## AlScLa2S6 in P21/c
r²SCAN results
rms displacement along one axis at 298 K (La): 0.095 Å
rms displacement along one axis at 298 K (Sc): 0.086 Å
rms displacement along one axis at 298 K (Al): 0.092 Å
rms displacement along one axis at 298 K (S): 0.092 Å

## pyrochlore Tc2Dy2O7
r²SCAN results
formation energy: -2.77 eV per atom